Simulation summary

Calculations on chromium titanium aluminium carbide (TiCr2AlC2) (P6_3/mmc) (under an applied pressure of 5 GPa) with DFT (r2SCAN) yield a magnetic moment of 0.6 Bohr magnetons per atom. With WC, we obtain for Tl2CuNiCl6 (P-3m1) a magnetic moment of 0.1 Bohr magnetons per atom. With DFT-LDA, we obtain for WRhNi2 (P4/mmm) (fixed TaRhNi2 cell) a magnetic moment of 0.0 Bohr magnetons per atom. With DFT (PBEsol), we obtain for CoNiPt2 (P-6m2) a magnetic moment of 0.8 Bohr magnetons per atom. Calculations on Pt5Ni4Co (P4/mmm) with DFT (PBEsol) yield a magnetic moment of 0.6 Bohr magnetons per atom. With DFT (PBEsol), we obtain for CrZr2NbN4 (I-4m2) (AFM stacking of FM (001) layers) a magnetic moment of 0.0 Bohr magnetons per atom. With DFT (PBEsol), we obtain for Hf2MnAu9 (P4/mmm) (remark: doubtful) a magnetic moment of 0.4 Bohr magnetons per atom. With DFT-LDA, we obtain for L12 PtNi3 (Pm-3m) a magnetic moment of 0.5 Bohr magnetons per atom. In experiments on it, the saturation moment per atom is 0.415 μB (Cu3Au type, 0 K, ordered state). With DFT (r2SCAN), we obtain for Pt3Ni4 (Immm) (AFM stacking of FM (010) layers) a magnetic moment of 0.0 Bohr magnetons per atom. With hybrid DFT (HSE06), we obtain for CrWN2 (Cm) (-2.25% biaxial strain in the (001) plane, other dimensions held) a magnetic moment of 0.0 Bohr magnetons per atom. With PBEsol+U, we obtain for CsRbMnCl4Br2 (I-4m2) (on the lattice of CsKMnCl4Br2) a magnetic moment of 0.3 Bohr magnetons per atom. Calculations on Li4MnVP3O12 (P1) with PBEsol+SOC yield a magnetic moment of 0.3 Bohr magnetons per atom. With DFT (PBEsol), we obtain for ZrWCoSi2 (I-4m2) a magnetic moment of 0.2 Bohr magnetons per atom. With HISS, we obtain for Sr2VO3 (C2/m) a magnetic moment of 0.0 Bohr magnetons per atom. With DFT (r2SCAN), we obtain for CrZn3 (I4/mmm) (AFM stacking of FM (110) layers) a magnetic moment of 0.0 Bohr magnetons per atom. Calculations on Ti3VO8 (Immm) (+1.5% biaxial strain in the (100) plane, other dimensions held) with hybrid DFT (HSE06) yield a magnetic moment of 0.1 Bohr magnetons per atom. With N12, we obtain for manganese tetraboride (MnB4) (Immm) a magnetic moment of 0.1 Bohr magnetons per atom. With hybrid DFT (HSE06), we obtain for EuAuP (I-4m2) a magnetic moment of 2.3 Bohr magnetons per atom. With DFT (PBEsol), we obtain for Pd6NiAg (P4/mmm) (+1% strain along the [001] axis, no transverse cell relaxation) (remark: doubtful) a magnetic moment of 0.2 Bohr magnetons per atom. Calculations on NpSn3 (P4/mmm) (+1% equibiaxial strain in (100)) with MGGAC yield a magnetic moment of 0.0 Bohr magnetons per atom. With hybrid DFT (HSE06), we obtain for Co3CuNi4 (P2/m) a magnetic moment of 1.1 Bohr magnetons per atom. Calculations on barium iron tantalate (Ba2FeTaO6) (Fm-3m) (parallel spins) with DFT (PBEsol) yield a magnetic moment of 0.5 Bohr magnetons per atom. With DFT (r2SCAN), we obtain for Mn3Cu5 (P2/m) (fixed Mn3Pd5 cell) a magnetic moment of 0.0 Bohr magnetons per atom. With SOGGA, we obtain for VMo2PtSe8 (P2/m) a magnetic moment of 0.1 Bohr magnetons per atom.